1. tetragonal lithium calcium orthosilicate [I-42m]: r²SCAN phonon contribution to the Helmholtz free energy (T = 50 K) 83 meV atom⁻¹, phonon contribution to the Helmholtz free energy (T = 100 K) 82 meV atom⁻¹, phonon contribution to the Helmholtz free energy (T = 200 K) 77 meV atom⁻¹, phonon contribution to the Helmholtz free energy (T = 298 K) 65 meV atom⁻¹, phonon contribution to the Helmholtz free energy (T = 600 K) -5 meV atom⁻¹, phonon contribution to the Helmholtz free energy (T = 1000 K) -150 meV atom⁻¹
2. rhombohedral YLa<sub>3</sub>S<sub>6</sub> [R-3]: r2SCAN+rVV10 phonon contribution to the Helmholtz free energy (T = 50 K) 32 meV atom⁻¹, phonon contribution to the Helmholtz free energy (T = 100 K) 28 meV atom⁻¹, phonon contribution to the Helmholtz free energy (T = 200 K) 9 meV atom⁻¹, phonon contribution to the Helmholtz free energy (T = 298 K) -20 meV atom⁻¹, phonon contribution to the Helmholtz free energy (T = 600 K) -153 meV atom⁻¹, phonon contribution to the Helmholtz free energy (T = 1000 K) -389 meV atom⁻¹
3. monoclinic Al<sub>2</sub>Sr<sub>2</sub>GeO<sub>7</sub> [P2<sub>1</sub>]: r²SCAN phonon contribution to the Helmholtz free energy (T = 50 K) 74 meV atom⁻¹, phonon contribution to the Helmholtz free energy (T = 100 K) 72 meV atom⁻¹, phonon contribution to the Helmholtz free energy (T = 200 K) 63 meV atom⁻¹, phonon contribution to the Helmholtz free energy (T = 298 K) 47 meV atom⁻¹, phonon contribution to the Helmholtz free energy (T = 600 K) -37 meV atom⁻¹, phonon contribution to the Helmholtz free energy (T = 1000 K) -203 meV atom⁻¹
4. hexagonal Cr<sub>3</sub>Ca<sub>5</sub>O<sub>12</sub>Cl [P6<sub>3</sub>]: r2SCAN+U phonon contribution to the Helmholtz free energy (T = 50 K) 64 meV atom⁻¹, phonon contribution to the Helmholtz free energy (T = 100 K) 62 meV atom⁻¹, phonon contribution to the Helmholtz free energy (T = 200 K) 51 meV atom⁻¹, phonon contribution to the Helmholtz free energy (T = 298 K) 32 meV atom⁻¹, phonon contribution to the Helmholtz free energy (T = 600 K) -62 meV atom⁻¹, phonon contribution to the Helmholtz free energy (T = 1000 K) -242 meV atom⁻¹
5. Na4Al3Si3O12Cl [P-43n]: r²SCAN phonon contribution to the Helmholtz free energy (T = 50 K) 83 meV atom⁻¹, phonon contribution to the Helmholtz free energy (T = 100 K) 82 meV atom⁻¹, phonon contribution to the Helmholtz free energy (T = 200 K) 73 meV atom⁻¹, phonon contribution to the Helmholtz free energy (T = 298 K) 57 meV atom⁻¹, phonon contribution to the Helmholtz free energy (T = 600 K) -23 meV atom⁻¹, phonon contribution to the Helmholtz free energy (T = 1000 K) -181 meV atom⁻¹
6. cubic niobium iron antimonide [F-43m]: r²SCAN phonon contribution to the Helmholtz free energy (T = 50 K) 38 meV atom⁻¹, phonon contribution to the Helmholtz free energy (T = 100 K) 36 meV atom⁻¹, phonon contribution to the Helmholtz free energy (T = 200 K) 22 meV atom⁻¹, phonon contribution to the Helmholtz free energy (T = 298 K) -3 meV atom⁻¹, phonon contribution to the Helmholtz free energy (T = 600 K) -119 meV atom⁻¹, phonon contribution to the Helmholtz free energy (T = 1000 K) -333 meV atom⁻¹
7. triclinic BaFeB<sub>2</sub>O<sub>6</sub> [P-1]: r2SCAN+U phonon contribution to the Helmholtz free energy (T = 50 K) 90 meV atom⁻¹, phonon contribution to the Helmholtz free energy (T = 100 K) 88 meV atom⁻¹, phonon contribution to the Helmholtz free energy (T = 200 K) 79 meV atom⁻¹, phonon contribution to the Helmholtz free energy (T = 298 K) 63 meV atom⁻¹, phonon contribution to the Helmholtz free energy (T = 600 K) -17 meV atom⁻¹, phonon contribution to the Helmholtz free energy (T = 1000 K) -174 meV atom⁻¹
8. PrBi2O4Br [P4/mmm]: r²SCAN phonon contribution to the Helmholtz free energy (T = 50 K) 44 meV atom⁻¹, phonon contribution to the Helmholtz free energy (T = 100 K) 41 meV atom⁻¹, phonon contribution to the Helmholtz free energy (T = 200 K) 24 meV atom⁻¹, phonon contribution to the Helmholtz free energy (T = 298 K) -2 meV atom⁻¹, phonon contribution to the Helmholtz free energy (T = 600 K) -121 meV atom⁻¹, phonon contribution to the Helmholtz free energy (T = 1000 K) -337 meV atom⁻¹